Calculated properties

amorphous SiO2 with 4.1 OH/nm², reaction O-H* + MoF6 → O-MoF5* + HF at a full inhibitor layer of trimethoxy(propyl)silane (bound by Si(nPr)(OMe)3 + H* → SiC5H13O2* + CH4O; 2.8 per nm²), 1.45 nm² supercell, gas pressure 10 Pa by transition-state theory on HSE06-D3(BJ)//r²SCAN+rVV10 (remark: not checked against measurements; one patch of a glass that a learned potential made; the slab has a lower form; with estimated vibrations) → log10(r_net / s⁻¹) per site at 250 °C, competing reactions neglected -21.8, log10(r_net / s⁻¹) per site at 400 °C, competing reactions neglected -16.8, log10(r_net / s⁻¹) per site at 550 °C, competing reactions neglected -13.5